When the Ti(Hf)–Li(i) pair in m-hafnium(IV) oxide (charge -1, spin 1, about C1 symmetry, nucleus: O with 1 Li at 2.14 Å, 3 Hf at 2.16 to 2.22 Å and 1 Ti at 2.29 Å, 2.29 Å from the atom with the most spin) is calculated with r²SCAN on HSE06 geometries, the ¹⁷O C_Q is 0.74 MHz and the local spin population from Voronoi analysis is 0.029 electrons.
When the Ga(Al)–Mg(Al) pair in θ-aluminum(III) oxide (charge 0, spin 1/2, on the Al site with 4 O at a mean 1.77 Å and the Al site with 6 O at a mean 1.93 Å, about C1 symmetry, nucleus: O with 3 Al at 1.77 to 1.87 Å, 2.65 Å from the atom with the most spin) is calculated with r²SCAN on HSE06 geometries (remark: HSE06, which gave the structure, may spread the hole too far), the ¹⁷O C_Q is 3.29 MHz and the local spin population from Voronoi analysis is 0.061 electrons.